Computed values

N on O's site in amorphous In-Ga-Zn oxide (In:Ga:Zn = 5:1:6), at an O site originally bonded to Zn at 1.99 Å, In at 2.05 Å, Zn at 2.12 Å, In at 2.31 Å / r2SCAN meta-GGA (remark: a learned potential made the glass; not checked against measurements, and a related check on crystals missed; one site in one model; in a larger cell the conduction band may take its electrons) / trap level Et − Ev (+/-) 0.72 eV
F dopant at the O site of amorphous In-Ga-O with cation ratio In:Ga = 2:1, on a threefold O site with Ga (1.92, 1.94 Å) and In (2.06 Å) neighbors in the defect-free host, Fermi energy at the conduction band edge, with respect to ½F2 and ½O2 / DD-PBE0 (remark: a learned potential made the glass; not checked against measurements; one site in one model; includes a lasting rearrangement of the glass) / E_form, charge state +1 -1.43 eV
non-crystalline In–Ga–Zn oxide with [In]:[Ga]:[Zn] = 1:2:1, Ga atom (bonded to 4 O; 3.57 Å from the defect) at interstitial H (charge -1; as a hydroxyl; nearest metals Ga at 2.5 Å, Ga at 2.6 Å, Zn at 2.6 Å, In at 2.8 Å and Ga at 2.8 Å) / LAK on r2SCAN geometries (remark: such values missed their lab check; a learned potential made the glass; it may ionize in a larger cell; metals trap two of the electrons, and in HSE06 such forms are almost never as stable as charge +1; the sign means little, as η is near 1) / C_Q(⁷¹Ga) 14.6 MHz
β-Si3N4(0001) with 6.0 NH2 and 6.0 NH per nm², etch step (*N)2(*NH)Si(NH2) + HF(g) + HF(g) → (*N)2(*NH)SiF + HF(g) + NH3(g) (HF replacing NH2, with a second HF as the proton's relay), 1.50 nm² cell / ωB97M-V//r2SCAN+rVV10 with a CCSD(T) cluster correction (remark: r2SCAN+rVV10 missed its lab check on barriers; a higher saddle may lie on the way; the saddle covers only a later part of the step; the saddle covers only part of the step) / reverse reaction barrier with the products still adsorbed 1.56 eV
bixbyite In2O3 [Ia-3], C on O's site, charge +4, C relaxed off the site, like an interstitial beside a vacancy, no free-carrier scattering / HSE06 (partly with r2SCAN force constants) + T-matrix and Boltzmann transport (remark: the same calculation in r2SCAN missed its lab check on dopants that give free carriers; the defect's scattering is probably a little low; the change in the bonds probably reaches beyond the atoms calculated; rough, as an atom is too loosely held to be harmonic) / defect concentration for a 10% reduction in lattice thermal conductivity at 300 K 1.7e+19 cm⁻³ / defect concentration for a 50% reduction in lattice thermal conductivity at 300 K 2.9e+20 cm⁻³
Ru(0001) slab with an ordered (2×2) overlayer of O adatoms in threefold hcp positions (¼ monolayer), C atom (in C2H6NSi; bonded to 3 H and N; one of 2 alike) of reacted SiH3(NMe2) (split into C2H7NSi (on Ru) and 2 × H (on Ru)), adsorbed at an areal density of 0.99/nm² / r2SCAN on r2SCAN+rVV10 geometries (remark: other products may be lower; the hole is probably overscreened in this small cell) / Bader charge of C with the core hole (hole charge included) -0.75 e / increase in the adsorbate's Bader electron population with the core hole (an overestimate of the charge transfer) 0.50
O vacancy at the 180° domain boundary on the (110) plane in polar Pca2₁ HfO2, with the tetragonal pattern reversed and the polar layers in register, charge +2, defect at (0.25, 0.75, 0.25) of the non-polar parent's cell, 3-fold O site, one defect per 73 Å² of wall, wall moving with oxygen crossing the cation plane / r2SCAN+rVV10 (remark: not checked against measurements; depends on the cell's width; uncorrected for its images' field, which can attract the wall) / domain-wall step barrier through the defect, easier direction 0.266 eV / Eb (wall step through the defect, harder direction) 1.260 eV / overall activation energy for the domain wall to cross the defect, easier direction 1.198 eV / overall migration barrier of the domain wall past the defect in the harder direction 1.260 eV
m-O2Zr, vacancy on the O sublattice neighboring a vacancy on the O sublattice, charge -1, spin 1/2, on the O site with 4 Zr at a mean 2.21 Å and the O site with 4 Zr at a mean 2.21 Å, about Ci symmetry, nucleus: Zr with 7 O at 2.05 to 2.28 Å, 4.07 Å from the atom with the most spin, mean of 2 alike / HSE06 hybrid DFT / N↑ − N↓ in the atom's Voronoi cell 0.002 electrons / d-projected spin magnetization within the atom's PAW sphere 0.001 electrons
CN adsorbed on Ir(111) with an C precoverage of 3.9 nm⁻², slab cell with a surface area of 1.03 nm² / rev-vdW-DF2 (remark: this method missed its lab check on clean surfaces; the search may have missed a lower arrangement of the layer) / formation energy E_f with respect to gaseous CH4, NH3 and H2 2.71 eV / weakening of adsorption relative to the clean surface (positive if weaker) 0.31 eV
NH3 adsorbed at the bare (110) facet of GaSb, 0.63 intact molecules per nm² / r2SCAN+rVV10 (remark: this method missed its lab check) / Ead (negative values indicate attraction to the surface) -1.22 eV
amorphous InGaZnO4 (cooled at 3 K/ps), O atom (neighbours Ga at 1.83 Å (which has 4 O), Ga at 1.87 Å (5 O), In at 2.22 Å (5 O); 3.32 Å from the defect) at an O vacancy (charge 0; the missing O was bonded to 2 In and 1 Zn; nearest metals In at 1.8 Å, In at 1.9 Å, Zn at 2.0 Å, Ga at 3.0 Å and Zn at 3.4 Å), 1 eV broadening, energy scale calibrated to ZnO's measured peak / r2SCAN with half a core hole (remark: such values missed their lab check; a learned potential made the glass) / O K-edge absorption onset at a cross section of 0.25 Mb 531.53 eV / center of gravity of the O K-edge absorption from 528 to 548 eV 539.35 eV / E_peak (O K-edge XAS, peak 1 of 3) 535.2 eV / position of the 2nd of 3 oxygen K-edge absorption peaks 538.7 eV / O K-edge XAS peak energy E_peak (3rd of 3) 545.7 eV
wurtzite GaN doped with 8.33% Lu on the cation sites, (0001) film, εxx = εyy = 0%, single SQS cell (Ga44Lu4N48), single ferroelectric domain / DFT-LDA (remark: not checked against measurements) / piezoelectric stress constant e33 1.05 C m⁻² / piezoelectric stress constant e31 -0.50 C m⁻² / piezoelectric stress constant e15 -0.31 C m⁻² / thin-film piezoelectric stress constant e31,f (clamped) -0.84 C m⁻²
hydrolysis of the Ge–H bond in the germanium cluster model Ge(GeH3)2(OH)–H in aqueous solution, extra explicit H2O: 3, medium: pure water, mechanism: direct with no adduct / LC-ωPBE-D3(BJ)/SMD//B3LYP-D4 (remark: this method missed its lab check; the change with temperature is unreliable; ωB97M-V's barriers for Ge and SiGe are far above those from measured etch rates) / base-10 logarithm of the per-bond Eyring rate (s⁻¹) in neat water at 80 °C -12.3 / base-10 logarithm of the per-bond Eyring rate (s⁻¹) in neat water at 160 °C -9.2
(100)-oriented Si0.5Ge0.5 with a 2×1 surface whose dimer atoms each carry one H, etch step (*Ge)(*GeH)(*Si)SiH + H2O(g) → (*GeH)(*Si)SiH(OH) + *GeH (H2O breaking the Si-Ge back bond), scission of the 2.40 Å bond at the Si center initially coordinated by one H (1.49 Å), one Si (2.36 Å) and two Ge (2.40, 2.45 Å), 1.22 nm² cell / transition-state theory on HSE06-D3(BJ)//r2SCAN+rVV10 (remark: r2SCAN+rVV10 missed its lab check on barriers; one random arrangement of the alloy) / log10 of the forward rate per vacant site (s⁻¹) from the gas at a reactant partial pressure of 1 Torr and 25 °C -18.5 / log10 of the forward rate per vacant site (s⁻¹) from the gas at a reactant partial pressure of 1 Torr and 250 °C -9.6 / log10 of the forward rate per vacant site (s⁻¹) from the gas at a reactant partial pressure of 1 Torr and 600 °C -4.8 / log10 of the rate constant in s⁻¹ for reaction from the adsorbed state at 25 °C -12.9 / log10 of the rate constant in s⁻¹ for reaction from the adsorbed state at 250 °C -2.9
gas-phase reaction Zn(NMe2)2 → ZnH(NMe2) + MeN=CH2 / CCSD(T)//PBE0-D3(BJ) (remark: not checked against measurements) / enthalpy change of the reaction at 298 K 99.0 kJ/mol
clean Cu(111), Cl atom (bonded to As, and to Cu of the surface) of intact adsorbed AsCl3, adsorbed at an areal density of 1.14/nm² / RPBE ΔSCF on r2SCAN+rVV10 geometries (remark: not checked against measurements; at best metastable, as a reacted form is lower) / Cl 2p3/2 core-electron binding energy shift (ΔCEBE) relative to Cl bound to As in an isolated AsCl3 molecule once the adsorbate-free substrate's work function is added -2.94 eV
H2 adsorbed on Al/Sc-terminated Al3Sc(111) / r2SCAN+rVV10//rev-vdW-DF2 (remark: the same calculation in rev-vdW-DF2 missed its lab check) / adsorption energy, with more negative values meaning stronger binding -0.30 eV
bare C54-TiSi2(001), surface Si atom (bonded to Si and 3 Ti, and to N of the adsorbate; level with the adsorbate-free surface's top heavy atom; one of 2 alike) beside intact adsorbed NO, coverage 0.64 per nm² / r2SCAN on r2SCAN+rVV10 geometries (remark: the thin slab distorts; the surface is metastable, as it has a lower form; at best metastable, as a reacted form is lower) / net Bader charge of the silicon atom in the ground state 0.21 e / Bader charge of Si with the core hole (hole charge included) -0.32 e
SiO2(101) (α-cristobalite, single SiOH: 4.9 nm⁻²), N atom (in C12H33N4Ti; bonded to H, 2 C and Ti) of reacted Ti(NEtMe)4 (turned into C12H33N4Ti (with H from the slab, on O)), adsorbed at an areal density of 0.61/nm² / PBEsol ΔSCF on r2SCAN+rVV10 geometries (remark: not checked against measurements; other products may be lower) / core-level N 1s binding-energy shift (relative to N bonded to 2 C and Ti in gaseous Ti(NEtMe)4) 2.32 eV
Al0.25Ga0.75N/Si3N4 heterostructure formed on the polar surfaces of Al0.25Ga0.75N, Al atom (bonded to 1 H at 1.60 Å and 3 N at 1.91 to 1.92 Å; 0.7 Å into the Al0.25Ga0.75N from the interface at the metal face (0001) of Al0.25Ga0.75N) in a stack / PBEsol ΔSCF on HSE06 geometries (remark: atoms' shifts narrowly missed their lab check; one small model of the interface; the frozen core made Al's shifts 12% off in test molecules) / EB − ⟨EB⟩ for Al 2p (average taken inside the Al0.25Ga0.75N) -0.26 eV / initial-state ΔBE(Al 2p) vs. mean line in the Al0.25Ga0.75N interior -0.23 eV / final-state (relaxation) component of the Al 2p chemical shift referenced to the mean peak position inside the Al0.25Ga0.75N -0.03 eV
β-ZrF4(-111), reaction Zr* + 4 F* + Si(CH3)3(OCH3)(g) → Zr vacancy + ZrF3(OCH3)(g) + SiF(CH3)3(g) at a top Zr atom (originally bonded to 6 F), 1.80 nm² cell / r2SCAN+rVV10 (remark: this method missed its lab check on which materials etch) / overall ΔE per removed atom 2.58 eV
gas-phase reaction Hdmap → CH3CHCHN(CH3)CH3 + H2O, Hdmap: 1-dimethylamino-2-propanol / optB88-vdW//PBE0-D3(BJ) (remark: not checked against measurements) / molar reaction enthalpy at 298 K 33.6 kJ/mol
an isolated pair of neutral Br and Ru atoms, lowest electronic state found / scalar-relativistic r2SCAN / highest occupied orbital eigenvalue εH at 2.2 Å -4.76 eV
wurtzite GaN [P63mc], Si on N's site, net spin 0 μB at charge +3 and 1 μB at charge +2 / DD-r2SCAN + one-dimensional multiphonon theory with HSE06 coupling (remark: it has rearranged away from the named sites; one charge is never the lowest (negative U); the same atoms are lower as another defect; the repulsion is overstated; such values missed their lab check badly, and real capture can be far faster) / hole-capture cross section of the +2 charge state at 300 K, direct multiphonon process 9.1e-24 cm²